Within r2SCAN, HfZrFeCo (space group F-43m) is found to have an absolute local spin moment on Hf including SOC of 0.31 μB, an absolute local spin moment on Zr including SOC of 0.34 μB, an absolute local spin moment on Fe including SOC of 1.35 μB, an absolute local spin moment on Co including SOC of 1.32 μB and a total spin moment M_spin with spin–orbit coupling (SOC) of 1.25 μB per formula unit.